ordered Mg0.6Zn0.4O in No. 166 | revTPSS | effective mass of electrons: 0.28 m0
ordered TiSi0.5Ge0.5O4 in No. 119 | GGA-PBEsol | effective mass of electrons: 3.79 m0
CaSrNI in No. 186 | v2-sregTM | effective mass of electrons: 0.71 m0
ordered NaAl0.5Ga0.5S2 in No. 82 | AM05 | effective mass of electrons: 0.30 m0
YInBr6 in C2 | DFT-LDA | effective mass of electrons: 0.54 m0
ordered Cd0.25Zn0.75Se0.25Te0.25S0.5 in No. 25 | HLE16 | effective mass of electrons: 0.22 m0
Be2PN3 in Cmc21 | DFT-LDA | effective mass of electrons: 0.56 m0
TiZnCu2S2Se2 in No. 42 | GGA-PBEsol | effective mass of electrons: 1.11 m0
MgCdZnS3 (magnesium cadmium zinc sulfide) in No. 160 | optB88-vdW | effective mass of electrons: 0.18 m0
ZnSn2O2Cl2 in No. 12 | r2SCAN+rVV10 | effective mass of electrons: 0.46 m0
ordered AgAl0.5Ga0.5STe in No. 1 | optB86b-vdW | effective mass of electrons: 0.12 m0
ordered Cd2PbSe1.5S0.5Te in No. 5 | r²SCAN | effective mass of electrons: 0.34 m0
YInN2 in I-42d | GGA-PBEsol | effective mass of electrons: 0.36 m0
ordered Mg0.5Cd0.25Zn0.25Te0.75Se0.25 in No. 25 | HSE | effective mass of electrons: 0.16 m0
K2PtP2 (potassium platinum phosphide) in No. 63 | HSE | effective mass of electrons: 0.23 m0
LuBa2PO6 in No. 225 | SCAN | effective mass of electrons: 0.40 m0
Ga2S5 (gallium sulfide) in No. 87 | HLE17 (remark: doubtful) | effective mass of electrons: 0.46 m0
LiSrSb (lithium strontium antimonide) in No. 194 | DFT-LDA | effective mass of electrons: 0.35 m0
CdCaPH in No. 166 | r²SCAN | effective mass of electrons: 0.49 m0
ordered In0.5Ga0.5S0.25Se0.75 in No. 6 | r2SCAN+D3(BJ) | effective mass of electrons: 0.17 m0
Ti2Pt2GaSb (titanium platinum gallium antimonide) in No. 122 | r²SCAN (remark: doubtful) | effective mass of electrons: 0.65 m0
ScGaSb2S6 in Pm | r²SCAN (remark: doubtful: it relaxed to a cell whose proportions differ from the given one's by over 8%) | effective mass of electrons: 0.86 m0
Ca6HfSe8 (calcium hafnium selenide) in No. 225 | GGA-PBEsol | effective mass of electrons: 0.50 m0
KLi2Ag2NBr2 in R-3m | OFR2 | effective mass of electrons: 0.27 m0
ordered Ga0.4Al0.6P0.6As0.4 in No. 44 | r²SCAN (remark: doubtful) | effective mass of electrons: 0.37 m0
Cd2MgSTe2 in No. 5 | TASK | effective mass of electrons: 0.18 m0
GeInSbSe in P3m1 | r2SCAN+D3(BJ) (remark: doubtful) | effective mass of electrons: 0.13 m0
KNa2N9 in C2/m | r²SCAN | effective mass of electrons: 1.14 m0
AuScO2 in R-3m | HSE (remark: doubtful) | effective mass of electrons: 0.37 m0
Li2YScS4 (lithium yttrium scandium sulfide) in No. 10 | GGA-PBEsol (remark: doubtful) | effective mass of electrons: 0.51 m0
ordered In0.2Al0.8P in No. 44 | GGA-PBEsol (remark: doubtful) | effective mass of electrons: 0.34 m0
ZrSiN2O in No. 9 | mBJ | effective mass of electrons: 2.48 m0